DFT results

r2SCAN predicts that cupric molybdate [#63] has a shear modulus of elasticity of 35 GPa and an E of 92 GPa.
r2SCAN predicts that mercury difluoride [#225] has a shear modulus of elasticity of 19 GPa and an E of 53 GPa.
r2SCAN gives LaIrSi3 [I4mm] a shear modulus of elasticity of 72 GPa and an E of 183 GPa.
r2SCAN predicts that omega-phase Al7Cu2Fe has a shear modulus of elasticity of 80 GPa and an E of 197 GPa.